Simulation summary

* ScPdAu4(010) slab (C2/m), 8.6 Å film: hybrid DFT (HSE06) (remark: doubtful: it includes the strain energy of another functional's geometry) surface formation energy 1.18 J/m^2
* Mg2HgZn2Se5 (I-4m2), (100) surface, 4.1 Å film: r²SCAN+SOC (remark: doubtful: it includes the strain energy of another functional's geometry) surface formation energy 0.34 J/m^2
* K2MnH6(110) slab (Fm-3m), 8.6 Å film: MS0 (remark: doubtful: it includes the strain energy of another functional's geometry) surface formation energy 0.22 J/m^2
* InGaP2(11-20) slab (R-3m), 6.0 Å film: hybrid DFT (HSE06) surface formation energy 0.80 J/m^2